Calculated properties

crystal, space group, case, functional, remark, result
IGZO, P2/m, "Re(Ga) center, with its cations ordered, net spin 0 μB at charge +4 and 1 μB at charge +3", DD-r²SCAN, an unsure charge correction; such values missed their lab check, "Franck–Condon relaxation energy in charge state +4 after a vertical transition from charge state +3 1.00 eV; Huang-Rhys parameter for charge state +4, from the relaxed geometry of charge state +3 44; effective mode energy in charge state +4, one-dimensional +4/+3 configuration coordinate 18 meV; Franck–Condon relaxation energy in charge state +3 after a vertical transition from charge state +4 1.11 eV; Huang-Rhys parameter for charge state +3, from the relaxed geometry of charge state +4 44; effective mode energy in charge state +3, one-dimensional +4/+3 configuration coordinate 21 meV"
amorphous SiO2 with a surface OH density of 4.1 nm⁻², -, "Al atom (bonded to 3 Cl, and to O of the surface) of intact adsorbed AlCl3, coverage 0.69 per nm²", r²SCAN ΔSCF on r²SCAN+rVV10 geometries, "its lab check passed, but had no case like this; one small patch, and a learned potential made the glass; the surface is metastable, as it has a lower form; its calibration, in a metal, may not carry over", aluminum 2p3/2 ionisation energy referred to the adsorbate-free surface's vacuum level after calibration against a single measured line 81.13 eV